First-principles data

At the PBEsol+DMFT level, MnCuN (P4/nmm) (at 12 GPa) shows a calculated VBM–CBM gap of 0.00 eV. At the PBEsol level, BaCaMg (I4mm) shows a Debye temperature Θ_D from the average sound velocity of 185.4 K. According to PBEsol, HfAuGa (F-43m) (biaxial ε_∥ = +3%, (001) plane) has an E_strain of 17.34 meV/atom and an avg. in-plane stress (+ = tension) of 4.762 GPa. According to PBEsol, Fr4CuBr3 (Cmmm) (remark: without LO-TO splitting) has a top zone-centre optical mode of 79 1/cm. At the r2SCAN level, AgSnGaF6 (P312) (biaxial ε_∥ = -2%, (11-20) plane) shows a perpendicular strain ε_⊥ along the (11-20) normal of 4.017 %. According to PET-MAD-S 1.6 (machine-learned potential), Hf4PtRh (P4/mmm) has a formation energy per atom of -0.71 eV per atom. According to r2SCAN, InGaZnO4 (R3m) (uniaxial strain ∥ [1-100]: +1.5%, transverse dimensions constant) has a static k value of 10.9. According to PBEsol, Mg3YPd4 (P4/mmm) has a lowest zone-centre optic mode frequency (negative when imaginary) of 51.79 1/cm. According to HSE06, CdO (Cmc21) has a calculated VBM–CBM gap of 1.11 eV. Measurements on CdO (Fm-3m) find an optical gap of 2.29 eV (polycrystal, direct, Burstein-shifted, electron concentration 0.9 to 1.6e20 cm-3, photocurrent quantum yield spectra). At the r2SCAN level, CdSnS2 (C2/m) (biaxial ε_∥ = +1.2%, (001) plane) shows an E_strain of 2.273 meV/atom and an avg. in-plane stress (+ = tension) of 1.333 GPa. At the PBEsol level, BaZn2Al2 (P4/mmm) shows an electronic density of states near the Fermi level (within about 0.2 eV) of 0.426 states/eV per atom, a Voigt–Reuss–Hill shear modulus of 40.99 GPa, an E_Hill of 98.95 GPa, an elastic tensor component C11 of 108.8 GPa, an elastic tensor component C12 of 16.48 GPa and an elastic tensor component C13 of 40.16 GPa. At the SevenNet-l3i5 (machine-learned potential) level, Pd3Co2CuIn6 (R-3) shows a lowest zone-centre optic mode frequency (negative when imaginary) of 17.41 1/cm.